formula & symmetry & system & observed & theory & result \\
\hline
Mn-Cu compound MnCu$_7$ & I4/mmm, no. 139 & - & - & DFT (PBEsol) & density 8.887 g/cc; average nearest-neighbor distance ⟨d$_{NN}$⟩ 2.542 angstrom; unit cell dimension a 5.108 angstrom; c-axis length 7.157 angstrom; average nearest-neighbor distance at the 12-coordinate Cu site 2.546 angstrom \\
PbHg4S3Se2 & C2/m & - & - & DFT (r2SCAN) & density 9.053 g/cc; average nearest-neighbor distance ⟨d$_{NN}$⟩ 2.787 angstrom; unit cell dimension a 13.34 angstrom; lattice parameter b 4.038 angstrom; c-axis length 9.839 angstrom; angle β between the conventional lattice vectors a and c 119.0 degrees \\
CaLa2SiO6 & R-3 & - & - & hybrid DFT (HSE06) & density 5.946 g/cc; average nearest-neighbor distance ⟨d$_{NN}$⟩ 1.969 angstrom; unit cell dimension a 5.667 angstrom; c-axis length 13.31 angstrom; average nearest-neighbor distance at the 6-coordinate Si site 1.804 angstrom \\
Zr$_2$NiSi (zirconium nickel silicide) & Amm2, no. 38 & - & - & DFT (r2SCAN) & density 6.413 g/cc; average nearest-neighbor distance ⟨d$_{NN}$⟩ 2.555 angstrom \\
BCFeNb & P4/nmm, no. 129 & - & - & DFT (PBEsol) & density 7.344 g/cc; average nearest-neighbor distance ⟨d$_{NN}$⟩ 1.823 angstrom; unit cell dimension a 3.226 angstrom; c-axis length 7.457 angstrom; average nearest-neighbor distance at the 5-coordinate Nb site 2.278 angstrom \\
Hf-Co-Au compound Hf$_4$Co$_3$Au & Pm, no. 6 & - & - & DFT (r2SCAN) & density 13.52 g/cc; average nearest-neighbor distance ⟨d$_{NN}$⟩ 2.623 angstrom; unit cell dimension a 5.225 angstrom; lattice parameter b 4.099 angstrom; c-axis length 6.584 angstrom; angle β between the conventional lattice vectors a and c 108.7 degrees \\
Mg3HgAu2 & P4/mmm & - & - & DFT (r2SCAN) & density 10.02 g/cc; average nearest-neighbor distance ⟨d$_{NN}$⟩ 2.849 angstrom; unit cell dimension a 3.294 angstrom; c-axis length 10.19 angstrom; average nearest-neighbor distance at the 8-coordinate Hg site 3.004 angstrom \\
Tl$_6$WO$_{12}$ (thallium tungsten oxide) & R-3, no. 148 & - & - & hybrid DFT (HSE06) & density 10.37 g/cc; average nearest-neighbor distance ⟨d$_{NN}$⟩ 2.042 angstrom; unit cell dimension a 9.735 angstrom; c-axis length 9.378 angstrom; average nearest-neighbor distance at the 7-coordinate Tl site 2.359 angstrom \\
MgCd$_2$ZnTe$_4$ (magnesium cadmium zinc telluride) & R3m, no. 160 & ordered, space group R3m, 30% unlike pairs & - & hybrid DFT (HSE06) & density 5.144 g/cc; average nearest-neighbor distance ⟨d$_{NN}$⟩ 2.758 angstrom; unit cell dimension a 4.545 angstrom; c-axis length 89.31 angstrom \\
wurtzite MgS & - & - & MgS (Fm-3m): density = 2.66 g/cm³ (calculated from X-ray cell) & DFT (PBEsol) & density 2.077 g/cc; average nearest-neighbor distance ⟨d$_{NN}$⟩ 2.445 angstrom; unit cell dimension a 4.027 angstrom; c-axis length 6.418 angstrom; average nearest-neighbor distance at the 4-coordinate Mg site 2.447 angstrom \\
Fe-Pd-Ni compound FePdNi & I4mm, no. 107 & - & - & DFT (r2SCAN) & density 9.703 g/cc; average nearest-neighbor distance ⟨d$_{NN}$⟩ 2.532 angstrom; unit cell dimension a 2.659 angstrom; c-axis length 10.70 angstrom; closest interatomic contact involving palladium 2.647 angstrom \\
Ba2P2O7 & C2/m & - & Ba2P2O7 (phase not stated): density = 3.9 g/cm³ (listed as specific gravity) & DFT (r2SCAN) & density 4.075 g/cc; average nearest-neighbor distance ⟨d$_{NN}$⟩ 1.734 angstrom; unit cell dimension a 7.475 angstrom; lattice parameter b 10.08 angstrom; c-axis length 4.901 angstrom; angle β between the conventional lattice vectors a and c 98.26 degrees \\
C$_4$HfSiTa$_2$ & P3m1, no. 156 & - & - & DFT (r2SCAN) & density 9.453 g/cc; average nearest-neighbor distance ⟨d$_{NN}$⟩ 2.014 angstrom; unit cell dimension a 3.420 angstrom; c-axis length 10.69 angstrom; average nearest-neighbor distance at the 4-coordinate Hf site 2.138 angstrom \\
FeCuSe$_3$ (iron copper selenide) & R-3, no. 148 & - & - & DFT (PBEsol) & density 6.917 g/cc; average nearest-neighbor distance ⟨d$_{NN}$⟩ 2.364 angstrom; unit cell dimension a 6.242 angstrom; c-axis length 15.21 angstrom; average nearest-neighbor distance at the 4-coordinate Se site 2.436 angstrom \\
Ba$_2$O$_{12}$Pd$_2$SeTe & C2, no. 5 & - & - & hybrid DFT (HSE06) & density 5.592 g/cc; average nearest-neighbor distance ⟨d$_{NN}$⟩ 1.960 angstrom; unit cell dimension a 12.71 angstrom; lattice parameter b 8.860 angstrom; c-axis length 5.104 angstrom; angle β between the conventional lattice vectors a and c 113.7 degrees \\
GaInPAs & I-4m2 & - & - & hybrid DFT (HSE06) & density 4.960 g/cc; average nearest-neighbor distance ⟨d$_{NN}$⟩ 2.470 angstrom; unit cell dimension a 8.192 angstrom; c-axis length 11.59 angstrom \\